Computed values

| Crystal | System | Method | Remark | Quadrupole coupling C_Q of ⁶⁷Zn [MHz] | Field-gradient asymmetry η |
|---|---|---|---|---|---|
| underdense amorphous InGaZnO4 of density 5.53 g/cm³ | Zn atom (bonded to 4 O; to 5 O without the defect; 2.62 Å from the defect) at interstitial H (charge +1; as a hydroxyl; nearest metals Zn at 2.5 Å, In at 2.6 Å, Zn at 2.6 Å, Ga at 2.7 Å and Zn at 2.9 Å) | r2SCAN meta-GGA | such values missed their lab check; a learned potential made the glass; the structure isn't a minimum in HSE06; includes a lasting rearrangement of the glass | 18.7 | 0.41 |